the ordered In0.2Al0.8P (100) surface (I-4, tetragonal) (film 13.1 angstroms in thickness) was studied in r2SCAN, where its computed E_g equals 0.9 eV.
Within PBEsol+DMFT, ZrRhCuSi2 (F222) is found to have a computed E_g of 0.0 eV.
Within HSE06, the In3Al2P4As (100) surface (C2, monoclinic) (film 13.6 angstroms in thickness) is found to have a computed E_g of 1.0 eV.
Within r2SCAN, Ta2Re3W2 (Cm, monoclinic) is found to have a computed E_g of 0.0 eV.
Within HISS, AgCuF6 (R-3) is found to have a computed E_g of 3.4 eV.
Within LDA, the MgAg8Sn2 (110) surface (C2/m, monoclinic) (film 7.9 angstroms in thickness) is found to have a computed E_g of 0.0 eV.
Within HSE06+D3, Al2Te2ClI (P1, triclinic) is found to have a computed E_g of 2.7 eV.
Within HSE06, a (110)-cut slab of Ru2CoCuAl4 (approximately 8 Å thick, with Ni on the outermost Al sites) is found to have a computed E_g of 0.0 eV.
A two-dimensional crystal of InGa5Te4S2 (Cm, monoclinic) (number of layers: 2) was studied in HISS, where its computed E_g equals 2.2 eV.
the tantalum diarsenide (010) surface (C2/m, monoclinic) (film 8.4 angstroms in thickness) was studied in HISS, where its computed E_g equals 0.0 eV.
Within HSE12s, CaMgYZn (P4mm) is found to have a computed E_g of 0.0 eV.
Within WC, the VWSn (110) surface (I4/mmm, tetragonal) (film 4.5 angstroms in thickness) is found to have a computed E_g of 0.0 eV.
Within r2SCAN, HfNbTi2O8 (Cmmm, orthorhombic) is found to have a computed E_g of 0.0 eV.
HfTi2ZrO (P4/mmm, tetragonal) was studied in HSE12s, where its computed E_g equals 0.0 eV.
Within PBEsol+DMFT, the Fe2CoNi2 (10-11) surface (R-3m, rhombohedral) (film 8.5 angstroms in thickness) is found to have a computed E_g of 0.0 eV.
the elemental rubidium (001) surface (I4/mmm, tetragonal) (film 16.0 angstroms in thickness) was studied in HSE06, where its computed E_g equals 0.0 eV. In experiments on bulk Rb (Im-3m), the band gap is 0 eV (a metal, no gap).
the BeGeSb2 (110) surface (I-42d, tetragonal) (film 10.3 angstroms in thickness) was studied in HISS, where its computed E_g equals 0.6 eV.
Within HSE06, the ordered InP0.5As0.5 (11-20) surface (P-6m2, hexagonal) (film 7.7 angstroms in thickness) is found to have a computed E_g of 0.0 eV.
the Zr2PdGa (110) surface (P4/mmm, tetragonal) (film 6.4 angstroms in thickness) was studied in HSE06, where its computed E_g equals 0.0 eV.
VNbO4 (Cmm2) was studied in optB88-vdW, where its computed E_g equals 0.0 eV.
Within PBEsol+SOC, the plutonium(III) oxysulfide (11-20) surface (P-3m1, trigonal) (film 7.6 angstroms in thickness) (remark: doubtful) is found to have a computed E_g of 0.0 eV.
the Hg3S2Se (010) surface (Cc, monoclinic) (film 12.7 angstroms in thickness) was studied in rMS-RPBEl, where its computed E_g equals 0.5 eV.
In2HfSe3 (P2_1/m, monoclinic) was studied in r2SCAN+rVV10, where its computed E_g equals 0.3 eV.
Within LDA, Ti3PdPt2Ge2Si (Amm2, orthorhombic) is found to have a computed E_g of 0.0 eV.
A (11-20) film of VO (about 9 Å thick) was studied in r2SCAN (remark: doubtful), where its computed E_g equals 0.0 eV.
Within r2SCAN, the Na2CdTiO4 (100) surface (I-4, tetragonal) (film 10.2 angstroms in thickness) is found to have a computed E_g of 2.9 eV.
Within PBEsol, the SrIrCoO6 (11-20) surface (P312, trigonal) (film 7.6 angstroms in thickness) (remark: doubtful: the gap is so narrow that the bands may be crossed or inverted) is found to have a computed E_g of 0.0 eV.
Within HSE12s, the Pb4SnSe2Te3 (100) surface (Imm2, orthorhombic) (film 8.9 angstroms in thickness) is found to have a computed E_g of 1.2 eV.
BeHg3Te4 (P-43m, cubic) was studied in HSE06, where its computed E_g equals 1.0 eV.
Within HSE06, the HfZrCN (100) surface (I-4m2, tetragonal) (film 4.6 angstroms in thickness) is found to have a computed E_g of 0.0 eV.
the In5NP3As (11-20) surface (R3m, rhombohedral) (film 8.1 angstroms in thickness) was studied in rSCAN, where its computed E_g equals 1.0 eV.
Within vdW-DF, La4YSn3 (I4/mcm, tetragonal) is found to have a computed E_g of 0.0 eV.